We ran RPBE on Ru at the Ir(111)/TiN(111) coincidence interface with Ti-terminated TiN (one solute atom per 1.02 nm², matched at 16:13 surface cells, rotated by 13.9°, TiN strained by 0.8% and 0.8%) (remark: the same calculation in r2SCAN missed its lab check; an idealized interface, with no sites tried inside the TiN; the conductor would break within itself first) and found that its solute-induced change in the work of separation per solute atom in the Rice-Wang model, solute on the Ir side after fracture (negative = embrittling) is -0.12 eV.

When interstitial H at the Σ5 (310)[001] symmetric tilt grain boundary in CsCl-type RhAl (one solute atom per 0.84 nm²) is calculated with RPBE (remark: not checked against measurements), the change in ideal work of separation per segregant atom, Rice-Wang thermodynamic model, segregant remaining at its as-fractured site (negative if embrittling) is -0.27 eV.

When Mo at the coincidence interface of Ru(0001) with Al-terminated α-Al2O3(0001) (one solute atom per 0.76 nm², matched at 3:1 surface cells, rotated by 30°, Al2O3 strained by -1.6% and -1.6%) is calculated with RPBE (remark: the same calculation in r2SCAN missed its lab check; an idealized interface, with no sites tried inside the Al2O3; the cell's two interfaces act on each other across the thin layer), the solute-induced change in the work of separation per solute atom in the Rice-Wang model, solute on the Ru side after fracture (negative = embrittling) is 0.02 eV.

We ran RPBE on Ir (fcc) sigma-9 (221)[1-10] symmetric tilt boundary containing O (one solute atom per 0.89 nm²) (remark: only its sign in r2SCAN was checked against measurements) and found that its Rice-Wang ΔW_sep per solute, most favorable free-surface site on either side of the fracture (< 0 embrittling) is -3.47 eV.

We ran PBEsol on Sb at the Cu/β-Si₃N₄ coincidence phase boundary, (111) plane of Cu against (0001) plane of β-Si₃N₄ (one solute atom per 0.50 nm², matched at 9:1 surface cells, rotated by 0°, Si3N4 strained by -0.3% and -0.3%) (remark: the same calculation in r2SCAN missed its lab check; an idealized interface, with no sites tried inside the Si3N4; the conductor would break within itself first; the fracture surfaces are metastable; includes a transfer of charge that parted faces wouldn't have) and found that its ΔW_sep per solute atom (Rice-Wang), solute on the Si₃N₄ fracture surface, negative for embrittlement is -0.11 eV.

We ran PBEsol on substitutional Cl on the Sc site at the Σ5 (210)[001] symmetric tilt grain boundary in L1₂-ordered Al₃Sc (one solute atom per 1.12 nm²) (remark: not checked against measurements) and found that its change in ideal work of separation per segregant atom, Rice-Wang thermodynamic model, segregant remaining at its as-fractured site (negative if embrittling) is -2.11 eV.

When P substituting for Si at the (103)[010] symmetric tilt grain boundary in C11b MoSi2 (one solute atom per 0.99 nm²) is calculated with RPBE (remark: not checked against measurements), the Rice-Wang ΔW_sep per solute, most favorable free-surface site on either side of the fracture (< 0 embrittling) is -0.87 eV.

We ran RPBE on Ni-substituting Zr at the [001] symmetric tilt Σ5 (210) grain boundary in CsCl-type NiAl (one solute atom per 0.73 nm²) (remark: not checked against measurements; a lower, rearranged form isn't counted) and found that its Rice-Wang ΔW_sep per solute, most favorable free-surface site on either side of the fracture (< 0 embrittling) is -1.27 eV.

When interstitial F at the coherent interface of C54 TiSi2(001) with O-terminated α-quartz SiO2(0001) (one solute atom per 0.59 nm², matched at 1:1 surface cells, rotated by 0.1°, SiO2 strained by -2.9% and -3.4%, with a the shortest axis and c the longest) is calculated with RPBE (remark: the same calculation in r2SCAN missed its lab check; an idealized interface, with no sites tried inside the SiO2; the conductor would break within itself first; the fracture surfaces are metastable; the bare oxygen-rich face may have a lower form), the ΔW_sep per solute atom (Rice-Wang), solute on the TiSi₂ fracture surface, negative for embrittlement is -1.31 eV.

We ran PBEsol on O segregated at the Σ5 (210)[001] symmetric tilt grain boundary in bcc W (one solute atom per 0.90 nm²) (remark: only its sign in r2SCAN was checked against measurements) and found that its change in ideal work of separation per segregant atom, Rice-Wang thermodynamic model, segregant remaining at its as-fractured site (negative if embrittling) is -1.97 eV.

We ran PBEsol on W on the Al site at the (112)[1-10] symmetric tilt grain boundary in θ-CuAl₂ (one solute atom per 0.83 nm²) (remark: not checked against measurements; the fracture surfaces are metastable) and found that its change in ideal work of separation per segregant atom, Rice-Wang thermodynamic model, segregant remaining at its as-fractured site (negative if embrittling) is 1.69 eV.

We ran RPBE on S-for-Ni substitution at the Σ11 (113)[1-10] symmetric tilt grain boundary in cubic fluorite-type NiSi₂ (one solute atom per 0.72 nm²) (remark: not checked against measurements) and found that its Rice-Wang ΔW_sep per solute, most favorable free-surface site on either side of the fracture (< 0 embrittling) is -1.86 eV.

When Al at the Σ13 (431) symmetric tilt grain boundary about [-111] in bcc Mo (one solute atom per 1.01 nm²) is calculated with r2SCAN (remark: only its sign was checked against measurements), the Rice-Wang ΔW_sep per solute, most favorable free-surface site on either side of the fracture (< 0 embrittling) is -0.82 eV and the work of separation with solute minus that without, per area (solute at the most stable site of either fracture surface) is -0.13 J/m².

We ran PBEsol on O at the symmetric [1-100] tilt grain boundary with (11-23) boundary plane in hcp Ru (one solute atom per 0.83 nm²) (remark: only its sign in r2SCAN was checked against measurements) and found that its Rice-Wang ΔW_sep per solute, most favorable free-surface site on either side of the fracture (< 0 embrittling) is -2.61 eV.

We ran r2SCAN on hydrogen at the coincidence-lattice interface between the (111) face of Ir and the (0001) face of Ti (one solute atom per 1.02 nm², matched at 16:13 surface cells, rotated by 13.9°, Ti strained by 2.7% and 2.7%) (remark: this method missed its lab check; an idealized interface, with no sites tried inside the Ti; the interface's composition is only metastable; a lower structure may exist; the conductor would break within itself first) and found that its solute-induced change in the work of separation per solute atom in the Rice-Wang model, solute on the Ir side after fracture (negative = embrittling) is 0.38 eV and its ΔW_sep per unit area, solute staying with the Ir slab on separation is 0.06 J/m².

When W at the Mo(110)/TaN(0001) coincidence interface with Ta-terminated WC-type TaN (one solute atom per 1.05 nm², matched at 15:14 surface cells, rotated by 0.4°, TaN strained by 1.4% and -0.7%) is calculated with r2SCAN (remark: this method missed its lab check; an idealized interface, with no sites tried inside the TaN; the host has moments that may be an artifact), the solute-induced change in the work of separation per solute atom in the Rice-Wang model, solute on the Mo side after fracture (negative = embrittling) is 0.02 eV and the ΔW_sep per unit area, solute staying with the Mo slab on separation is 0.00 J/m².

When Si-doped Rh(111)/bcc Ta(110) coincidence interface (one solute atom per 0.75 nm², matched at 6:5 surface cells, rotated by 19.5°, Ta strained by -0.4% and -2.4%) is calculated with r2SCAN (remark: this method missed its lab check; an idealized interface, with no sites tried inside the Ta; the host has moments that may be an artifact; the conductor would break within itself first), the solute-induced change in the work of separation per solute atom in the Rice-Wang model, solute on the Rh side after fracture (negative = embrittling) is -0.45 eV and the ΔW_sep per unit area, solute staying with the Rh slab on separation is -0.10 J/m².

We ran PBEsol on interstitial H at the coincidence interface of Si-terminated NiSi2(111) with Ti-terminated TiN(111) (one solute atom per 0.88 nm², matched at 7:12 surface cells, rotated by 10.9°, TiN strained by -2.8% and -2.8%) (remark: the same calculation in r2SCAN missed its lab check; an idealized interface, with no sites tried inside the TiN; the conductor would break within itself first) and found that its ΔW_sep per solute atom (Rice-Wang), solute on the TiN fracture surface, negative for embrittlement is -0.97 eV.

We ran PBEsol on substitutional Sb on Si sites at the (110) twin boundary of MnP-type NiSi (one solute atom per 0.68 nm²) (remark: not checked against measurements; the fracture surfaces are metastable) and found that its Rice-Wang ΔW_sep per solute, most favorable free-surface site on either side of the fracture (< 0 embrittling) is -2.01 eV.

When S substituting for Si at the coincidence interface of C54 TiSi2(001) with two sheets of graphene (one solute atom per 0.59 nm², matched at 1:4 surface cells, rotated by 0.1°, graphene strained by -2.8% and -3.4%, with a the shortest axis and c the longest) is calculated with rev-vdW-DF2 (remark: the same calculation in r2SCAN missed its lab check; an idealized interface, with no sites tried inside the graphene), the ΔW_sep per solute atom (Rice-Wang), solute on the TiSi₂ fracture surface, negative for embrittlement is -0.17 eV.

We ran RPBE on B-for-Si substitution at the Σ11 (113)[1-10] symmetric tilt grain boundary in cubic fluorite-type CoSi₂ (one solute atom per 0.94 nm²) (remark: not checked against measurements; the fracture surfaces are metastable) and found that its Rice-Wang ΔW_sep per solute, most favorable free-surface site on either side of the fracture (< 0 embrittling) is 0.03 eV.

We ran RPBE+D4 on Cl substituting for Co at the coincidence interface of Si-terminated CoSi2(111) with two sheets of graphene (one solute atom per 1.10 nm², matched at 3:7 surface cells, rotated by 10.9°, graphene strained by 0.1% and 0.1%) (remark: the same calculation in r2SCAN missed its lab check; an idealized interface, with no sites tried inside the graphene) and found that its ΔW_sep per solute atom (Rice-Wang), solute on the CoSi₂ fracture surface, negative for embrittlement is -0.64 eV.

When Mn at the coincidence interface of Cu(111) with Si-terminated 3C-SiC(111) (one solute atom per 0.72 nm², matched at 13:9 surface cells, rotated by 13.9°, SiC strained by -1.4% and -1.4%) is calculated with RPBE (remark: the same calculation in r2SCAN missed its lab check; an idealized interface, with no sites tried inside the SiC; the conductor would break within itself first; includes a transfer of charge that parted faces wouldn't have), the ΔW_sep per solute atom (Rice-Wang), solute on the SiC fracture surface, negative for embrittlement is 0.00 eV.

We ran PBEsol on Ti substituting for W at the (114)[1-10] symmetric tilt grain boundary in C11b WSi2 (one solute atom per 0.82 nm²) (remark: not checked against measurements) and found that its Rice-Wang ΔW_sep per solute, most favorable free-surface site on either side of the fracture (< 0 embrittling) is -0.26 eV.